Calculated properties

rev-vdW-DF2 run on HCOOH on Ru(0001) precovered with C5HF6O2 (hfac) at 1.3 per nm², 1.59 nm² cell, hfac: hexafluoroacetylacetonate (remark: an adsorbed state may be short-lived) finished: shortest O–Ru bond length between adsorbate and surface = 2.17 Å, length of the longest O-C bond within the adsorbed species = 1.29 Å, length of the C–H bond in the adsorbed state = 1.10 Å, length of the O–H bond in the adsorbed state = 1.03 Å